Computed values

Within DFT (PBE), a (100)-cut slab of WP (around 9 angstroms thick, outermost phosphorus swapped out for carbon) is found to have a D(E) averaged from about 0.2 eV below to about 0.2 eV above E_F of 0.612 states/eV per atom.

Within DFT (PBEsol), a (001)-oriented surface of C49-TiSi2 (slab thickness = 8.9 Å) is found to have a D(E) averaged from about 0.2 eV below to about 0.2 eV above E_F of 0.367 states/eV per atom.

A (110)-oriented surface of LiNiCdIn (space group F-43m) (slab thickness = 6.8 Å) was studied in DFT (PBEsol), where its D(E) averaged from about 0.2 eV below to about 0.2 eV above E_F equals 0.503 states/eV per atom.

Within DFT (PBEsol), a (100)-oriented surface of Co2ZrSi2 (space group I4/mmm) (slab thickness = 5.6 Å) is found to have a D(E) averaged from about 0.2 eV below to about 0.2 eV above E_F of 1.049 states/eV per atom.

Within rVV10, an isolated sheet of MnFePBr (space group Pmm2) (1-layer-thick film) is found to have a D(E) averaged from about 0.2 eV below to about 0.2 eV above E_F of 0.736 states/eV per atom, a spin polarization around the Fermi energy of 46.43 % and a maximum site-projected spin moment of 2.367 μ_B.

Within BLYP, a (11-20)-oriented surface of MoRu (space group P-6m2) (slab thickness = 8.2 Å) is found to have a D(E) averaged from about 0.2 eV below to about 0.2 eV above E_F of 0.971 states/eV per atom.

A (100)-oriented surface of FeCoTe2 (space group Imm2) (slab thickness = 7.9 Å) was studied in RPBE (remark: doubtful), where its D(E) averaged from about 0.2 eV below to about 0.2 eV above E_F equals 0.795 states/eV per atom, its spin polarization around the Fermi energy equals -11.77 % and its maximum site-projected spin moment equals 2.001 μ_B.

The (11-20) surface of HfZr (space group P-6m2) (9.5 Å film) was studied in DFT-LDA (remark: doubtful), where its D(E) averaged from about 0.2 eV below to about 0.2 eV above E_F equals 0.945 states/eV per atom.

Within DFT (PBEsol), beta-tin-type InSb (space group I-4m2) is found to have a D(E) averaged from about 0.2 eV below to about 0.2 eV above E_F of 0.407 states/eV per atom and an average v_F of 11.99 10⁵ m/s.

A (110)-oriented surface of beta1-NiZn (slab thickness = 11.5 Å) was studied in DFT (PBEsol), where its D(E) averaged from about 0.2 eV below to about 0.2 eV above E_F equals 0.415 states/eV per atom.

A (110) film of ScS (about 11 Å thick) was studied in r2SCAN meta-GGA, where its D(E) averaged from about 0.2 eV below to about 0.2 eV above E_F equals 0.446 states/eV per atom.

Mg2Sn (space group P-62m) was studied in DFT-LDA, where its D(E) averaged from about 0.2 eV below to about 0.2 eV above E_F equals 0.441 states/eV per atom.